Relaxed structures from a DFT study of these cases:
- N on O's site with added H near the interface of amorphous Al2O3 on amorphous InGaZn4O7
- N on O's site near the interface of amorphous Al2O3 on amorphous InGaZn4O7

They can include metastable forms and reference structures, such as a clean host or a free molecule. Learned potentials proposed many of the starting structures, and made any amorphous part.

A periodic cell (Al52Ga11HIn11NO154Zn44, charge +3, net moment 1 μB), relaxed in HSE06:
274
Lattice="11 0 0 0 11 0 0 0 25.5228" pbc="T T T"
O 2.217 0.339 0.031
Al 3.654 1.372 0.036
Zn 3.617 4.419 0.03
O 5.565 3.926 0.146
Zn 0.588 1.357 0.168
O 8.595 7.789 0.202
Al 10.726 4.614 0.345
Zn 2.308 6.978 0.326
Zn 10.563 7.932 0.389
Zn 5.131 8.68 0.374
Ga 6.684 0.533 0.49
In 7.604 5.873 0.637
O 7.035 9.762 0.603
O 3.239 8.847 0.77
Zn 8.652 2.352 1.382
O 3.026 5.628 1.433
O 6.066 7.248 1.45
O 3.993 1.897 1.694
O 10.451 1.586 1.819
O 7.797 4.044 2.043
O 6.91 1.406 2.098
O 10.866 4.516 2.141
O 0.877 7.638 2.083
In 5.751 3.229 2.21
In 7.767 8.506 2.15
Zn 4.494 6.557 2.355
Zn 1.372 5.751 2.546
O 8.727 6.671 2.641
Zn 2.381 8.907 2.588
Zn 10.704 10.922 2.759
Ga 3.065 0.975 3.008
O 9.534 9.405 3.004
O 1.68 10.696 3.044
Zn 0.35 2.827 3.128
O 4.922 4.904 3.285
Zn 10.465 7.689 3.486
In 8.932 4.851 3.645
O 3.812 7.92 3.622
O 6.989 9.665 3.726
Zn 6.304 0.648 3.801
O 2.176 2.449 3.783
O 4.398 10.995 3.808
O 5.471 2.52 4.309
O 1.943 5.467 4.437
Zn 5.268 8.98 4.436
In 3.45 3.896 4.511
O 10.21 3.386 4.716
Ga 8.69 10.038 4.673
O 10.293 0.183 4.8
Zn 5.769 5.756 4.82
O 0.935 8.382 4.833
O 9.941 6.312 5.1
Zn 2.624 7.306 5.065
Zn 1.083 10.341 5.068
O 7.562 4.981 5.291
O 7.667 0.489 5.453
O 6.377 7.385 5.571
Zn 4.237 0.513 5.668
Zn 9.58 1.687 5.833
In 0.387 4.862 5.753
Ga 8.141 6.855 5.944
O 8.93 8.655 5.881
O 4.594 4.65 6.041
In 6.314 3.223 6.099
O 2.389 0.255 6.193
O 4.98 9.736 6.215
In 10.79 7.963 6.557
O 1.733 3.599 6.732
O 3.249 7.675 6.857
Zn 6.557 10.759 6.912
O 5.326 1.452 7.01
Zn 1.502 1.681 7.02
O 8.051 2.282 6.984
Zn 5.354 8.095 7.22
Zn 2.848 9.586 7.346
O 0.511 6.175 7.483
O 0.822 9.41 7.533
O 10.663 1.512 7.611
O 8.638 6.824 7.794
Zn 4.645 5.108 7.923
O 6.249 3.998 8.122
Zn 2.272 6.847 8.264
O 6.729 9.535 8.399
Zn 4.175 1.194 8.543
O 5.556 6.705 8.548
Zn 10.998 10.78 8.543
Ga 1.93 3.871 8.552
Zn 6.947 2.349 8.79
Zn 9.869 2.812 8.774
Zn 7.273 5.581 8.818
Zn 10.136 5.723 8.947
O 3.825 10.305 8.911
O 2.55 2.172 8.956
O 3.095 5.147 9.127
In 8.293 8.449 9.203
O 8.741 4.344 9.345
O 0.377 4.019 9.501
O 9.515 10.083 9.668
O 5.644 1.355 9.901
O 2.211 7.752 9.925
Zn 5.644 10.182 9.985
O 8.506 1.956 10.072
O 1.158 0.003 10.163
O 10.24 7.098 10.347
Zn 5.46 7.258 10.385
O 7.444 7.01 10.469
In 2.8 9.62 10.622
Ga 8.514 0.267 10.769
In 2.079 1.713 10.99
Zn 3.374 5.148 11.147
Ga 0.9 7.282 11.077
Ga 8.332 3.566 11.159
O 4.683 8.834 11.211
O 7.181 10.16 11.214
Ga 5.362 2.341 11.404
O 6.514 3.807 11.386
Zn 10.889 10.182 11.353
Zn 0.308 4.364 11.465
O 3.688 3.191 11.608
Zn 8.833 6.861 11.82
O 3.244 0.252 11.903
O 9.476 4.843 11.882
O 1.599 5.781 12.016
O 4.828 6.138 11.96
O 0.891 8.781 12.12
O 9.619 0.267 12.24
O 0.598 2.577 12.163
Zn 6.351 5.269 12.662
O 8.304 2.492 12.932
O 5.575 1.337 12.983
Zn 4.688 7.917 12.951
Zn 7.549 9.65 13.006
Ga 10.05 1.878 13.188
O 8.86 8.228 13.305
Al 4.008 0.499 13.449
Zn 4.072 3.398 13.656
Zn 10.745 8.546 13.727
Zn 9.518 5.098 13.84
O 7.754 5.882 13.756
Al 1.815 6.11 13.916
O 3.003 7.468 13.912
O 0.049 6.585 14.149
O 6.26 8.376 14.125
Ga 6.965 2.049 14.184
Zn 1.472 2.534 14.184
O 2.559 4.489 14.213
O 0.163 1.062 14.347
O 3.216 1.755 14.309
O 10.416 3.55 14.41
O 4.133 9.979 14.417
O 7.128 10.798 14.59
N 5.77 3.578 14.691
Al 7.71 7.373 14.788
O 1.134 9.481 14.875
Al 2.783 8.858 14.987
H 4.22 6.327 15.145
Al 5.761 9.785 15.284
Al 0.304 10.891 15.577
O 7.851 1.846 15.857
O 4.289 5.716 15.894
O 1.684 6.12 15.897
O 9.186 7.644 15.933
O 5.045 3.27 16.015
Al 10.998 6.778 16.003
O 9.639 10.319 15.989
Al 8.072 0.127 16.078
Al 10.682 3.695 16.115
Al 2.612 4.611 16.056
Al 6.129 4.877 16.073
O 6.738 6.539 16.107
O 1.431 3.243 16.214
O 5.369 0.16 16.579
O 10.164 5.335 16.596
O 3.199 8.329 16.62
O 6.599 9.023 16.693
O 0.932 0.536 16.997
O 7.541 4.233 16.98
Al 4.967 1.791 17.11
O 0.331 8.176 17.146
Al 9.717 8.906 17.063
O 9.876 2.818 17.324
Al 1.648 1.982 17.491
Al 3.558 6.549 17.464
Al 8.007 2.534 17.57
Al 8.714 5.362 17.639
Al 6.5 7.491 17.729
O 7.745 0.093 17.832
O 3.08 4.753 17.776
O 3.36 1.598 17.853
Al 1.908 8.635 17.906
Al 6.128 10.279 18.037
O 6.21 2.43 18.217
O 5.13 6.458 18.326
O 7.858 6.63 18.514
O 2.492 7.194 18.673
O 9.462 9.46 18.714
O 2.285 10.083 18.802
O 1.166 2.951 18.876
O 5.88 8.794 19.005
Al 3.384 0.405 19.223
O 8.787 1.956 19.19
Al 10.248 3.064 19.157
O 9.274 4.612 19.173
O 5.142 0.194 19.334
Al 8.958 0.186 19.304
Al 2.548 4.191 19.389
Al 5.794 3.154 19.754
O 3.981 3.173 20.043
O 6.531 4.745 20.064
O 1.229 5.276 20.062
Al 5.269 5.981 20.058
O 0.783 8.453 20.084
Al 10.05 8.557 20.094
O 10.709 0.277 20.249
Al 8.238 5.66 20.192
Al 2.103 6.955 20.367
Al 1.236 10.187 20.4
O 9.34 7.062 20.476
O 3.647 5.641 20.612
Al 5.047 8.691 20.576
O 7.764 10.804 20.591
O 2.484 0.482 20.756
Al 6.136 0.407 20.927
O 10.648 3.017 20.951
O 3.326 8.377 20.985
O 5.9 2.129 21.166
O 5.905 7.219 21.164
Al 0.683 4.347 21.43
Al 10.798 1.418 21.693
O 9.587 9.23 21.678
O 5.309 10.025 21.663
Al 4.21 2.706 21.838
O 8.447 5.582 22.046
O 2.308 3.745 22.057
O 1.881 6.643 22.138
Al 9.071 7.329 22.211
O 0.992 10.119 22.328
Al 8.431 10.5 22.253
O 9.271 1.143 22.523
Al 3.36 5.377 22.509
Al 2.394 0.357 22.562
O 3.986 1.192 22.758
O 4.771 4.137 22.799
Al 3.014 8.112 22.753
O 6.858 0.37 22.976
O 1.11 1.639 22.959
O 10.874 4.805 22.958
O 7.675 7.979 23.012
O 4.26 6.881 23.148
Al 6.019 7.268 23.079
Al 9.033 4.598 23.343
O 10.485 7.515 23.281
O 7.616 3.42 23.391
Al 10.657 9.345 23.358
Al 5.092 10.605 23.39
Al 7.934 1.698 23.533
O 3.287 9.889 23.491
Al 0.868 6.372 23.651
Al 1.691 3.296 23.79
O 8.994 9.976 23.915
Al 6.098 4.258 23.979
O 2.339 5.125 24.082
O 5.802 8.912 24.097
O 6.57 5.926 24.212
O 1.972 7.901 24.207
Al 7.737 8.917 24.573
O 3.06 2.762 24.766
Al 2.158 9.604 25.007
O 5.083 0.44 25.083
O 0.442 3.196 25.12
O 9.123 4.78 25.123
O 0.339 9.579 25.064
O 8.044 1.51 25.257
O 0.399 6.171 25.422

A periodic cell (Al52Ga11HIn11NO154Zn44, charge +6), relaxed in HSE06:
274
Lattice="11 0 0 0 11 0 0 0 25.5228" pbc="T T T"
Zn 3.59 4.429 -0.001
Zn 0.576 1.379 0.111
O 5.54 3.938 0.152
O 8.584 7.77 0.2
Al 10.723 4.612 0.352
Zn 2.269 7.038 0.413
Zn 10.533 7.896 0.366
Zn 5.129 8.673 0.419
Ga 6.679 0.509 0.494
O 7.039 9.745 0.617
In 7.587 5.845 0.656
O 3.238 8.896 0.784
Zn 8.632 2.332 1.377
O 3.03 5.618 1.396
O 6.043 7.213 1.461
O 3.94 1.884 1.615
O 10.438 1.555 1.765
O 7.742 3.995 2.016
O 6.886 1.38 2.095
O 0.93 7.579 2.093
In 7.752 8.449 2.133
In 5.692 3.186 2.181
O 10.863 4.473 2.15
Zn 4.487 6.495 2.357
Zn 1.414 5.662 2.525
O 8.716 6.595 2.566
Zn 2.389 8.898 2.591
Zn 10.619 10.868 2.665
Ga 3.064 0.958 2.941
O 1.65 10.701 2.914
O 9.517 9.319 3.021
Zn 0.352 2.739 3.11
O 4.838 4.83 3.305
Zn 10.461 7.613 3.379
In 8.957 4.773 3.539
O 3.8 7.88 3.609
Zn 6.307 0.55 3.743
O 6.976 9.557 3.705
O 2.176 2.387 3.782
O 4.367 10.927 3.752
O 5.402 2.436 4.247
O 1.973 5.425 4.415
Zn 5.25 8.945 4.359
In 3.44 3.802 4.636
O 10.263 0.137 4.735
O 10.177 3.338 4.667
Zn 5.776 5.66 4.748
Ga 8.654 9.984 4.667
O 0.962 8.418 4.781
Zn 1.082 10.391 4.858
O 9.896 6.356 5.007
Zn 2.593 7.253 5.011
O 7.575 4.891 5.181
O 7.662 0.468 5.339
O 6.374 7.285 5.509
Zn 4.224 0.45 5.602
In 0.365 4.798 5.618
Zn 9.384 1.569 5.828
Ga 8.127 6.723 5.839
In 6.459 3.084 5.904
O 2.35 0.148 6.129
O 4.786 4.498 6.114
O 8.84 8.68 6.061
O 5.051 9.676 6.191
In 10.783 7.949 6.406
O 1.804 3.515 6.508
O 3.208 7.575 6.831
Zn 6.573 10.784 6.836
O 5.352 1.465 6.904
Zn 1.388 1.62 6.862
Zn 5.18 7.918 7.015
O 8.085 2.565 7.119
Zn 2.828 9.52 7.204
O 0.454 6.11 7.286
O 10.607 1.238 7.5
O 8.522 6.618 7.693
O 0.908 8.993 7.775
Zn 4.577 5.17 7.896
Ga 1.862 3.854 8.339
Zn 1.991 7.027 8.272
Zn 4.142 1.123 8.367
Zn 0.02 10.581 8.429
Zn 9.613 2.635 8.526
O 5.602 6.775 8.524
Zn 6.883 2.18 8.609
Zn 10.031 5.496 8.555
O 6.941 10.121 8.605
O 2.496 2.123 8.717
In 8.133 8.469 8.65
O 3.817 10.255 8.726
O 5.775 3.949 8.911
O 2.89 5.253 8.922
Zn 7.161 5.536 8.956
O 0.189 3.775 9.067
O 8.594 4.322 9.433
O 9.507 9.8 9.511
O 5.473 1.422 9.825
O 8.431 1.833 10.025
O 10.681 6.221 10.227
O 2.269 7.652 10.175
Zn 5.676 10.444 10.179
O 1.102 10.758 10.155
O 7.621 7.231 10.306
Zn 5.653 7.423 10.377
In 2.901 9.613 10.425
Ga 8.454 0.042 10.515
Ga 5.159 3.115 10.479
In 2.005 1.653 10.666
Zn 3.331 5.577 10.841
Zn 10.899 4.392 11.009
Ga 8.18 3.498 11.099
O 4.753 8.939 11.149
Zn 10.797 9.699 11.111
O 3.47 3.456 11.156
Ga 0.929 7.051 11.23
Zn 9.093 6.748 11.399
O 7.132 10.302 11.476
O 6.446 3.741 11.602
O 3.232 0.319 11.654
O 0.54 2.677 11.716
O 9.725 0.046 11.905
O 4.867 6.279 11.869
O 9.187 4.877 12.028
O 10.679 8.074 12.089
O 1.771 5.71 12.198
Ga 10.312 1.619 12.475
O 8.672 2.483 12.819
Zn 6.053 5.174 12.82
Zn 4.688 8.067 12.919
O 5.327 1.49 12.982
Zn 2.946 3.691 12.986
Zn 7.392 9.518 13.155
Al 3.615 0.749 13.274
O 2.497 1.984 13.701
O 2.907 7.892 13.687
Zn 8.936 4.408 13.905
Al 2.158 6.311 13.87
N 5.925 1.871 14.012
O 8.467 8.082 13.991
Zn 10.42 8.163 14.052
O 10.306 1.101 14.305
Ga 8.396 1.41 14.259
O 7.077 4.858 14.335
O 3.839 10.419 14.35
O 3.113 4.917 14.39
O 5.854 8.647 14.38
O 0.862 9.688 14.561
O 7.52 10.882 14.62
Zn 0.954 2.377 14.721
O 10.59 3.882 14.659
O 0.677 6.793 14.709
Al 2.543 9.237 14.758
O 5.212 1.87 15.01
Al 7.384 7.838 15.387
Al 0.016 10.928 15.452
Al 5.028 9.769 15.649
H 7.056 1.915 16
Al 6.462 4.927 15.998
O 8.013 1.883 16.089
Al 3.19 4.541 16.203
O 9.598 10.209 16.222
O 1.054 0.962 16.345
O 1.683 3.529 16.284
O 4.94 3.943 16.268
Al 10.945 4.13 16.326
O 6.376 6.664 16.29
O 2.639 6.293 16.441
Al 0.925 6.817 16.445
O 3.369 9.11 16.381
Al 7.844 10.64 16.367
O 8.96 7.484 16.62
O 6.8 9.106 16.604
O 5.431 0.207 16.757
O 7.961 4.519 16.868
Al 5.018 2.143 17.008
O 10.747 5.689 17.076
O 0.67 8.457 17.111
Al 9.913 8.822 17.27
O 10.168 3.009 17.356
Al 1.736 2.126 17.46
Al 8.32 2.916 17.694
Al 8.955 5.857 17.659
O 3.459 1.766 17.756
Al 2.263 9.083 17.835
Al 3.471 6.299 18.044
Al 6.432 7.543 17.953
O 7.72 0.041 18.063
O 6.375 2.61 18.114
O 3.229 4.587 18.122
Al 6.057 10.567 18.345
O 5.104 6.518 18.559
O 2.579 7.585 18.714
O 7.75 6.674 18.752
O 9.608 9.514 18.837
O 2.262 10.527 18.799
O 1.283 2.851 19.006
O 5.736 8.942 18.963
O 8.948 2.025 19.14
O 9.287 4.671 19.113
Al 10.405 3.162 19.207
Al 9.012 0.252 19.394
Al 3.423 0.925 19.44
O 5.164 0.461 19.561
Al 5.902 3.058 19.775
Al 2.624 4.116 19.759
O 1.248 5.44 19.992
O 6.579 4.656 20.133
O 4.009 2.827 20.151
Al 8.28 5.653 20.229
Al 5.369 5.908 20.213
O 0.837 8.636 20.208
Al 10.113 8.61 20.227
O 10.726 0.415 20.334
Al 1.977 7.199 20.39
O 9.516 7.039 20.528
Al 1.249 10.38 20.47
O 3.737 5.474 20.632
Al 5.032 8.685 20.619
O 7.824 10.867 20.674
O 2.504 0.569 20.926
O 10.639 3.194 20.992
O 3.34 8.372 21.031
Al 6.22 0.429 21.158
O 5.94 7.245 21.192
O 6.099 2.186 21.291
Al 0.609 4.614 21.425
Al 10.801 1.583 21.747
O 5.366 9.985 21.71
O 9.605 9.264 21.758
O 2.215 3.884 21.897
Al 4.438 2.612 21.963
O 8.424 5.628 22.06
O 1.86 6.671 22.121
Al 9.101 7.353 22.257
Al 8.498 10.552 22.332
Al 3.346 5.368 22.492
O 0.98 10.209 22.457
O 9.29 1.225 22.579
Al 2.385 0.401 22.718
O 4.079 1.139 22.844
O 4.769 4.126 22.824
Al 3.044 8.097 22.799
O 6.879 0.375 23.009
O 1.123 1.753 22.966
O 10.826 4.918 22.988
O 7.694 8.011 23.031
O 4.277 6.847 23.129
Al 6.041 7.282 23.114
O 10.497 7.561 23.348
O 7.603 3.465 23.42
Al 9.002 4.652 23.378
Al 10.675 9.387 23.448
O 3.319 9.836 23.501
Al 5.089 10.519 23.451
Al 7.925 1.752 23.558
Al 1.675 3.355 23.742
Al 0.878 6.403 23.693
Al 6.091 4.284 24.013
O 2.316 5.122 24.028
O 9.015 10.017 23.988
O 5.803 8.879 24.135
O 6.588 5.939 24.223
O 1.989 7.881 24.234
Al 7.752 8.923 24.599
O 3.089 2.798 24.662
Al 2.163 9.597 25.004
O 5.08 0.388 25.11
O 0.464 3.229 25.109
O 9.118 4.784 25.151
O 0.352 9.555 25.159
O 2.204 0.387 25.301
O 8.012 1.516 25.265
Al 3.661 1.393 25.459
O 0.411 6.163 25.452

A periodic cell (Al52Ga11HIn11NO154Zn44, charge +6), relaxed in HSE06:
274
Lattice="11 0 0 0 11 0 0 0 25.5228" pbc="T T T"
Zn 0.576 1.371 0.082
O 5.561 3.965 0.159
O 8.571 7.759 0.213
Zn 10.519 7.886 0.325
Al 10.72 4.616 0.359
Zn 2.277 7.024 0.399
Zn 5.129 8.673 0.422
Ga 6.681 0.502 0.499
In 7.566 5.836 0.641
O 7.039 9.739 0.644
O 3.239 8.884 0.787
Zn 8.646 2.322 1.376
O 3.04 5.618 1.407
O 6.05 7.21 1.476
O 3.96 1.872 1.615
O 10.449 1.542 1.771
O 7.751 3.986 2.017
O 6.894 1.377 2.105
O 0.945 7.563 2.113
In 7.757 8.441 2.15
In 5.699 3.177 2.171
O 10.865 4.468 2.164
Zn 4.494 6.489 2.36
Zn 1.428 5.657 2.53
O 8.728 6.595 2.591
Zn 2.39 8.882 2.587
Zn 10.628 10.854 2.669
Ga 3.078 0.948 2.931
O 1.664 10.694 2.921
Zn 0.373 2.724 3.103
O 9.521 9.312 3.058
O 4.855 4.816 3.306
Zn 10.462 7.597 3.361
In 8.989 4.755 3.516
O 3.818 7.877 3.62
Zn 6.332 0.538 3.741
O 6.995 9.554 3.737
O 2.193 2.374 3.787
O 4.383 10.915 3.754
O 5.386 2.415 4.265
Zn 5.239 8.981 4.344
O 1.991 5.413 4.424
In 3.461 3.792 4.642
O 10.204 3.33 4.684
Zn 5.805 5.657 4.727
Ga 8.67 9.983 4.702
O 10.285 0.13 4.752
O 0.997 8.428 4.791
Zn 1.115 10.399 4.861
O 9.917 6.365 5.022
Zn 2.609 7.242 5.012
O 7.602 4.856 5.16
O 7.68 0.486 5.351
O 6.433 7.266 5.501
Zn 4.253 0.489 5.59
In 0.394 4.788 5.635
Zn 9.407 1.579 5.816
Ga 8.163 6.655 5.829
In 6.476 3.079 5.889
O 2.388 0.154 6.145
O 4.82 4.505 6.116
O 8.859 8.71 6.158
O 5.089 9.694 6.204
In 10.819 7.961 6.403
O 1.846 3.499 6.517
O 3.253 7.552 6.829
O 5.349 1.485 6.937
Zn 1.39 1.617 6.855
Zn 6.588 10.827 6.861
Zn 5.221 7.913 6.968
O 8.078 2.568 7.134
Zn 2.886 9.506 7.188
O 0.487 6.129 7.28
O 10.618 1.214 7.495
O 8.555 6.567 7.677
O 0.975 8.981 7.783
Zn 4.59 5.225 7.872
Zn 2.015 7.024 8.275
Zn 4.089 1.097 8.358
Ga 1.877 3.83 8.356
Zn 0.066 10.566 8.425
Zn 9.607 2.604 8.508
O 5.651 6.805 8.495
In 8.166 8.489 8.524
Zn 6.858 2.198 8.615
Zn 10.067 5.508 8.55
O 3.849 10.227 8.745
O 7.031 10.222 8.654
O 2.469 2.102 8.79
O 2.914 5.234 8.915
Zn 7.202 5.582 8.947
O 0.153 3.787 8.968
O 5.776 4.019 8.97
O 9.542 9.758 9.447
O 8.572 4.313 9.458
O 5.432 1.457 9.814
O 8.409 1.814 10.014
O 7.69 7.274 10.245
O 2.272 7.583 10.206
Zn 5.604 10.458 10.18
O 1.103 10.72 10.185
O 10.719 6.134 10.28
Ga 4.98 3.138 10.365
Zn 5.732 7.455 10.354
In 2.877 9.568 10.421
Ga 8.377 10.966 10.381
In 1.955 1.613 10.765
Zn 3.334 5.644 10.839
Zn 10.804 4.31 10.946
O 3.377 3.475 11.149
Ga 8.194 3.455 11.079
O 4.734 8.897 11.107
Zn 10.763 9.656 11.086
Ga 0.955 6.972 11.309
Zn 9.112 6.755 11.401
O 7.071 10.322 11.444
O 3.301 0.285 11.624
O 0.315 2.581 11.604
O 6.362 3.556 11.661
O 4.949 6.244 11.792
O 9.608 10.945 11.846
O 9.084 4.856 12.029
O 10.692 8.038 12.071
H 6.297 2.787 12.258
O 1.873 5.716 12.303
Ga 10.137 1.516 12.467
O 8.509 2.432 12.845
Zn 6 5.277 12.934
Zn 4.721 8.117 12.895
Zn 2.798 3.742 12.982
O 5.208 1.694 13.08
Zn 7.556 9.527 13.073
Al 3.564 0.741 13.269
O 2.309 1.938 13.47
O 2.998 7.924 13.736
Zn 8.945 4.406 13.922
Al 2.28 6.345 14.005
O 8.603 8.151 13.991
Zn 10.544 8.227 14.049
N 5.556 2.094 14.233
O 6.03 8.607 14.215
O 10.202 1.05 14.274
O 7.081 4.846 14.329
O 3.996 10.418 14.323
Ga 8.283 1.481 14.405
O 3.253 4.894 14.385
O 0.934 9.741 14.524
O 10.596 3.871 14.641
O 7.234 10.942 14.593
Zn 0.894 2.333 14.7
O 0.725 6.816 14.709
Al 2.644 9.278 14.841
O 4.684 1.875 15.056
Al 5.585 10.042 15.286
Al 7.498 7.879 15.39
Al 10.99 10.915 15.432
Al 6.506 4.94 16.026
O 8.042 1.73 16.171
O 1.726 3.518 16.23
Al 3.247 4.52 16.209
O 9.539 10.248 16.195
O 1.033 0.992 16.285
O 5.014 3.966 16.305
Al 10.988 4.142 16.311
O 6.42 6.699 16.259
O 2.647 6.289 16.353
Al 7.824 10.899 16.433
Al 0.924 6.871 16.456
O 3.145 9.11 16.471
O 6.862 9.216 16.485
O 8.933 7.481 16.625
O 5.551 0.289 16.703
O 8.006 4.492 16.855
Al 5.095 2.134 17.014
O 10.765 5.701 17.048
O 0.548 8.473 17.139
Al 9.815 8.865 17.27
Al 1.759 2.118 17.429
O 10.205 3.04 17.35
Al 8.317 2.808 17.597
O 3.487 1.765 17.739
Al 8.983 5.83 17.673
Al 6.427 7.516 17.934
Al 2.128 9.112 17.874
Al 3.458 6.361 17.97
O 3.221 4.639 18.088
O 7.687 0.007 18.169
O 6.393 2.616 18.164
Al 6.012 10.541 18.298
O 5.081 6.518 18.539
O 7.738 6.647 18.737
O 2.476 7.552 18.684
O 2.176 10.574 18.827
O 5.746 8.916 18.926
O 9.602 9.547 18.856
O 1.312 2.855 18.98
O 8.975 2.024 19.108
O 9.347 4.722 19.149
Al 10.404 3.182 19.187
Al 8.998 0.263 19.427
Al 3.4 0.942 19.434
O 5.125 0.409 19.548
Al 2.634 4.128 19.708
Al 5.918 3.078 19.792
O 1.254 5.412 20.011
O 4.001 2.835 20.141
O 6.581 4.675 20.163
Al 8.285 5.669 20.232
Al 5.356 5.916 20.2
O 0.835 8.649 20.232
Al 10.109 8.645 20.24
O 10.712 0.411 20.383
Al 1.96 7.185 20.383
O 9.479 7.087 20.53
Al 1.243 10.403 20.49
O 3.737 5.457 20.639
Al 5.034 8.693 20.592
O 7.834 10.882 20.726
O 2.51 0.586 20.952
O 10.652 3.174 20.985
O 3.342 8.359 21.001
Al 6.208 0.418 21.133
O 5.938 7.255 21.178
O 6.069 2.17 21.293
Al 0.627 4.574 21.434
O 5.364 9.977 21.711
Al 10.791 1.584 21.772
O 9.619 9.278 21.794
Al 4.401 2.613 21.958
O 2.227 3.863 21.951
O 8.447 5.636 22.069
O 1.861 6.673 22.121
Al 9.101 7.364 22.263
Al 8.494 10.558 22.367
Al 3.349 5.365 22.493
O 0.994 10.206 22.488
O 9.287 1.233 22.62
Al 2.384 0.405 22.738
O 4.763 4.118 22.834
Al 3.043 8.099 22.779
O 4.067 1.153 22.886
O 6.864 0.375 23.036
O 1.108 1.749 23.006
O 10.844 4.899 22.998
O 7.692 8.021 23.031
O 4.278 6.854 23.12
Al 6.039 7.292 23.098
O 7.604 3.474 23.42
Al 9.015 4.65 23.377
O 10.493 7.556 23.37
Al 10.674 9.389 23.454
O 3.332 9.828 23.502
Al 5.097 10.522 23.452
Al 7.904 1.76 23.565
Al 0.885 6.4 23.69
Al 1.675 3.365 23.76
Al 6.093 4.292 24
O 2.327 5.14 24.048
O 9.012 10.013 24.022
O 5.81 8.879 24.147
O 6.581 5.949 24.213
O 1.991 7.882 24.229
Al 7.742 8.917 24.609
O 3.077 2.808 24.7
Al 2.167 9.587 24.997
O 5.08 0.371 25.128
O 0.463 3.233 25.131
O 9.118 4.789 25.155
O 0.355 9.55 25.173
O 2.212 0.376 25.304
O 7.997 1.528 25.274
Al 3.665 1.387 25.45
Zn 3.607 4.442 25.52
O 0.415 6.163 25.461
